DFT results

hcp La (P63/mmc) / PW91 / N(E) within ~0.2 eV of EF: 1.793 states/eV per atom
WMoP2Br2 (P-6m2), at 0.5 GPa / rev-vdW-DF2 / N(E) within ~0.2 eV of EF: 0.974 states/eV per atom
Ga2AsBi (P-4m2), at 0.5 GPa / LDA / N(E) within ~0.2 eV of EF: 0.399 states/eV per atom / average electron speed at the Fermi level: 10.43 10⁵ m/s
RuPt4 (I4/mmm), +0.75% biaxial strain in the (001) plane / PBE (remark: doubtful) / N(E) within ~0.2 eV of EF: 1.284 states/eV per atom / strain energy per atom: 1.919 meV/atom
Co2PtAl4 (Cm) / r2SCAN / N(E) within ~0.2 eV of EF: 0.299 states/eV per atom / spin polarization near the Fermi level: -20.96 % / highest spin moment of any atom: 1.106 μ_B
Sc4RuZnGa2 (R-3m) / MS2 / N(E) within ~0.2 eV of EF: 0.445 states/eV per atom
TiWZn6 (P4/mmm) / r2SCAN / N(E) within ~0.2 eV of EF: 0.328 states/eV per atom
AgBiSe2 (P4/mmm) / LDA / N(E) within ~0.2 eV of EF: 0.281 states/eV per atom
LuScTe2 (R-3m) / PBE / N(E) within ~0.2 eV of EF: 0.663 states/eV per atom / average electron speed at the Fermi level: 5.517 10⁵ m/s
MnCrAl2 (Fm-3m) / PBE / N(E) within ~0.2 eV of EF: 0.535 states/eV per atom / average electron speed at the Fermi level: 3.840 10⁵ m/s / spin polarization near the Fermi level: -57.15 % / highest spin moment of any atom: 2.174 μ_B
MoSeTe, isolated sheet, -1.5% biaxial strain in its plane / PBE (remark: doubtful) / N(E) within ~0.2 eV of EF: 0.184 states/eV per atom
La2TiRuO6 (P4/mmm) / r2SCAN / N(E) within ~0.2 eV of EF: 0.222 states/eV per atom
Li3Al2 (R-3m), +3% biaxial strain in the (0001) plane / SCAN / N(E) within ~0.2 eV of EF: 0.193 states/eV per atom
hcp Ag, -0.75% biaxial strain in the (11-20) plane / r2SCAN / N(E) within ~0.2 eV of EF: 0.275 states/eV per atom / average electron speed at the Fermi level: 13.74 10⁵ m/s
ZrMoN2 (P-3m1), +3% biaxial strain in the (11-20) plane, other dimensions held / r²SCAN+rVV10 / N(E) within ~0.2 eV of EF: 0.312 states/eV per atom
GeGa2Te4, isolated sheet / LDA / N(E) within ~0.2 eV of EF: 0.226 states/eV per atom